Calculated properties

Formula; Space group; Functional; me* [m_e]
Ba3PdSn2O9; P-3m1; DFT-r2SCAN; 0.47
Tl2CeYS4; P2/m; r2SCAN+rVV10; 3.90
Li2Cd2O3; C2/m; DFT-r2SCAN; 0.32
Ca2Cu(PO4)2; P-1; DFT-r2SCAN; 17.00
PbSnWO6; P-31c; DFT-r2SCAN; 0.64
Li2AmSiO4; I-42m; DFT-r2SCAN; 0.51
PtGeO4; P2/m; DFT-r2SCAN; 0.68
Ce4N2Se3; Pnma; DFT-r2SCAN; 2.50
lithium tetraamidoaluminate (LiAl(NH2)4); P21/c; r2SCAN+rVV10; 0.50
Dy(HCO2)3; R3m; DFT-r2SCAN; 1.30
Li2Mg3F8; Cmce; DFT-r2SCAN; 0.61
BSF; Amm2; r2SCAN+rVV10; 0.67
ZrV3O9; Cc; r2SCAN+U; 1.30
RbGdCdSe3; Cmcm; r2SCAN+rVV10; 33.00
Ba2NpTiO6; Fm-3m; DFT-r2SCAN; 1.70
Ag2PdF4; I4/mmm; DFT-r2SCAN; 0.84
Cd3PI2Cl; Pm; r2SCAN+rVV10; 0.25
clinometaborite (metaboric acid); -; r2SCAN+rVV10; 0.57
BaW2O6(TeO3); Pnma; DFT-r2SCAN; 16.00
Li2GeSe3; Cc; DFT-r2SCAN; 0.57
C25H27N3O4; P1; r2SCAN+rVV10; 10.00
Ga2Te2Se; Cc; r2SCAN+rVV10; 0.25
C5H15NO6P2; P-1; r2SCAN+rVV10; 0.81
RbAgAuCl6; P1; r2SCAN+rVV10; 6.80